Simulation summary

Co2AlGe2 (P-3m1), neutral N interstitial, 30-atom cell
functional: DFT (PBEsol)
maximum host-atom displacement: 0.450 Å

SnGe5Se3Te3 (Cm)
functional: hybrid DFT (HSE06)
computed energy band gap: 0.43 eV

Au₄CuInSn₆ (P1), neutral vacant Sn site (VSn) (next to 4 Au and 2 Cu), cell size N_atoms = 24
functional: r2SCAN+SOC
density of electronic states g(E) within roughly 0.4 eV on either side of the Fermi level: 0.398 states/eV per atom

D024 TiNi₃, (0001) surface plane, 18.5 Å slab
functional: DFT (r2SCAN)
computed energy band gap: 0.00 eV

Pt2Se3Te (P2/m), As substituting for Te, 1 in 4
functional: MS-PBEl
density of electronic states g(E) within roughly 0.4 eV on either side of the Fermi level: 0.230 states/eV per atom

Hf₂TiInC (P2/m), substitutional Cd on the In site (CdIn), substituted fraction x = 1/6
functional: DFT (PBEsol)
remark: doubtful: it relaxed to a cell whose proportions differ from the given one's by over 8%
ΔE_sub: 0.33 eV

Li₃As (trilithium arsenide) (P6₃/mmc), neutral vacant As site (VAs), cell size N_atoms = 24
functional: DFT (r2SCAN)
remark: doubtful: the moment doesn't fit the electron count, so bands are partly filled on this k-mesh
net μ_spin per cell: 0.852 Bohr magnetons
largest on-site spin moment: 0.008 Bohr magnetons

Sc2Al3Ge2 (C2/m), (100) surface, 14.4 Å film
functional: r2SCAN+SOC
density of electronic states g(E) within roughly 0.2 eV on either side of the Fermi level: 0.388 states/eV per atom

Mg6SeSTe4 (Cm)
functional: evGW0@r2SCAN
computed energy band gap: 3.76 eV

La₃NiIn₃Ge₂ (P6̄2m), (101̄0) surface plane, 6.5 Å slab
functional: optB88-vdW
computed energy band gap: 0.00 eV

AgCu₄ (I4/mmm)
functional: GAM
density of electronic states g(E) within roughly 0.2 eV on either side of the Fermi level: 0.290 states/eV per atom

PtTa2Se6 (C2/m)
functional: r2SCAN+rVV10
mean separation ⟨d⟩ between selenium and its 3 closest neighbors: 2.593 Å